fcc Fe, Co at a substitutional site (Co<sub>Fe</sub>), x_Co = 6.25%
functional: WC
mean density of states in a window of roughly ±0.4 eV centred on E<sub>F</sub>: 1.400 states/eV per atom
spin polarization P close to the Fermi level: -38.69 %
total spin magnetic moment of the cell: 39.87 μB
largest single-site spin moment (m<sub>max</sub>): 2.592 μB

monoclinic Hf<sub>2</sub>ZrNi<sub>2</sub>Si<sub>3</sub> (space group C2/m)
functional: TM
mean density of states in a window of roughly ±0.4 eV centred on E<sub>F</sub>: 0.527 states/eV per atom

Mn2CoZn, (110) film, about 8 Å thick
functional: PBEsol
remark: doubtful
mean density of states in a window of roughly ±0.2 eV centred on E<sub>F</sub>: 0.952 states/eV per atom
spin polarization P close to the Fermi level: -12.09 %
largest single-site spin moment (m<sub>max</sub>): 3.393 μB

triclinic Ba<sub>9</sub>In<sub>4</sub>N (space group P-1), neutral In vacancy (V<sub>In</sub>), supercell size: 28 atoms
functional: rev-vdW-DF2
mean density of states in a window of roughly ±0.4 eV centred on E<sub>F</sub>: 0.989 states/eV per atom

In4GaP3Sb2 (space group I-4m2), neutral Sb-on-P antisite (next to 4 In), 30-atom cell, from the pure elements
functional: HSE06
remark: doubtful: it includes the strain energy of another functional's geometry
defect formation enthalpy ΔH<sub>f</sub>: 0.25 eV

SrCuF4 (space group I4/mcm), neutral Cu vacancy, 24-atom cell, from the pure elements
functional: HSE06
remark: doubtful: it includes the strain energy of another functional's geometry
defect formation enthalpy ΔH<sub>f</sub>: 6.78 eV

Sr2AuN (space group R-3m), (11-20) surface, 7.6 Å film
functional: HSE06
VBM depth below vacuum: 2.96 eV

monoclinic MoWS<sub>3</sub> (space group Pm)
functional: r2SCAN
volume: 16.7 Å3/atom

monoclinic Sr<sub>6</sub>S<sub>5</sub>Se (space group C2/m)
functional: MACE-MPA-0 (machine-learned potential)
bulk modulus: 46 GPa

tetragonal BaAuZn<sub>2</sub>Ga (space group I4mm), neutral Au vacancy (V<sub>Au</sub>), supercell size: 25 atoms, reference: pure elements
functional: r2SCAN
defect formation enthalpy ΔH<sub>f</sub>: 1.67 eV

trigonal SbTeCl (space group P3m1), 2D sheet, N = 2 layers
functional: r²SCAN+D3(BJ)
remark: doubtful
VBM depth below vacuum: 6.92 eV

monoclinic Ga<sub>5</sub>N<sub>2</sub>PAs<sub>2</sub> (space group Cm)
functional: B1WC
calculated maximum gap around the Fermi energy: 0.427 eV
calculated E<sub>LUMO</sub> − E<sub>HOMO</sub>: 0.427 eV

hexagonal Nb<sub>4</sub>VN<sub>5</sub> (space group P-6m2)
functional: r²SCAN-L
mean density of states in a window of roughly ±0.4 eV centred on E<sub>F</sub>: 0.166 states/eV per atom

La6Ge3I5 (space group P-1), neutral I vacancy (site 1 of 3), 28-atom cell
functional: r²SCAN+SOC
mean density of states in a window of roughly ±0.4 eV centred on E<sub>F</sub>: 0.362 states/eV per atom

antiperovskite Co<sub>3</sub>SnC, substitutional B impurity at the C site (B<sub>C</sub>), 1 out of 7
functional: PBEsol
remark: doubtful
total spin magnetic moment of the cell: 6.893 μB

monoclinic Hf<sub>2</sub>CoAu(001) slab (space group P2<sub>1</sub>/m), film thickness 12.2 Å
functional: r2SCAN
mean density of states in a window of roughly ±0.2 eV centred on E<sub>F</sub>: 0.592 states/eV per atom

monoclinic La<sub>6</sub>CN<sub>2</sub>O<sub>3</sub> (space group C2/m)
functional: MACE-MPA-0 (machine-learned potential)
bulk modulus: 111 GPa

tetragonal Cs<sub>2</sub>AgAuF<sub>6</sub> (space group I4/mmm)
functional: PBEsol
E<sub>form</sub>: -1.78 eV/atom

trigonal Sc<sub>9</sub>Al<sub>3</sub>O<sub>2</sub> (space group P-3m1)
functional: MACE-MPA-0 (machine-learned potential)
bulk modulus: 75 GPa

tetragonal Hf<sub>2</sub>N<sub>2</sub>O (space group I4/mmm)
functional: HSE06
a: 3.990 Å
c lattice constant: 10.88 Å
ρ: 7.692 g cm⁻³
⟨d<sub>NN</sub>⟩: 2.022 Å
mean interatomic distance between hafnium and its 5 nearest neighbouring atoms: 2.101 Å

Ta2WMoC4 (space group P3m1), (11-20) surface, 4.4 Å film
functional: r²SCAN+SOC
work function: 4.26 eV

rhombohedral CsLi<sub>2</sub>BiBr<sub>6</sub> (space group R-3)
functional: PBEsol
a: 6.917 Å
c lattice constant: 25.91 Å

cubic ScAu<sub>2</sub>Zn (space group Fm-3m), substitutional Ta impurity at the Sc site (Ta<sub>Sc</sub>), 1 out of 8
functional: PET-MAD-S 1.6 (machine-learned potential)
substitution energy: 2.39 eV

FeF2 (space group Pa-3)
functional: r2SCAN
largest single-site spin moment (m<sub>max</sub>): 3.621 μB
measured: FeF2 (P42/mnm): ordered moment 4 μB (for Fe, 23 K)